iridium thermal ALD on the Ir(111) surface by alternating Ir(acac)(CO)2 and NH3 pulses (doses: 10 Pa for 2 s then 100 Pa for 10 s, with 5 s purges, acac: acetylacetonate) was studied in a mean-field microkinetic model on RPBE//rev-vdW-DF2 (worse than guessing on published processes) (remark: this model missed its lab check; the model has no sink for the precursor's carbon, so any that stays limits growth; no growth of Ir, with solid C favoured; that may be false, as this functional puts deposition too far uphill), where its net Ir growth per cycle at 100 °C equals 0.00 atoms/nm², its net Ir growth per cycle at 200 °C equals 0.00 atoms/nm² and its net Ir growth per cycle at 300 °C equals 0.0084 atoms/nm². thermal ALD of IrSi on Si-terminated IrSi(011) (axes b < a < c) from IrH(PF3)4, then Si3H8 (doses: 10 Pa for 2 s then 100 Pa for 10 s, with 5 s purges) was studied in a mean-field microkinetic model on rev-vdW-DF2 (worse than guessing on published processes) (remark: this model missed its lab check; growth from the precursor alone may be false; saturation is unsure, as dense layers rebuild the surface; no growth of IrSi; that may be false, as this functional puts deposition too far uphill), where its net Ir growth per cycle at 100 °C equals 0.00 atoms/nm², its net Si growth per cycle at 100 °C equals 0.00 atoms/nm², its net Ir growth per cycle at 200 °C equals 0.00 atoms/nm², its net Si growth per cycle at 200 °C equals 0.00 atoms/nm², its net Ir growth per cycle at 400 °C equals 0.0061 atoms/nm² and its net Si growth per cycle at 400 °C equals 0.010 atoms/nm².